Formula & Case & Functional & Remark & Bader charge of Hf (ground state) [e] & Bader charge of Hf (with the core hole, counting its charge) [e] & Range of the initial-state Hf 4f7/2 shifts over the like atoms (highest less lowest) [eV] \\
\hline
OH-terminated m-HfO2(-111) (terminal OH: 2.3 nm⁻², bridging OH: 2.3 nm⁻²) & surface Hf atom (bonded to 6 O and H; 1.9 Å below the adsorbate-free surface's top heavy atom; one of 2 alike) beside reacted B2H6 (rearranged), areal coverage of 0.76 per square nanometer & r2SCAN on r2SCAN+rVV10 geometries & other products may be lower & 2.62 & 2.75 & 0.14 \\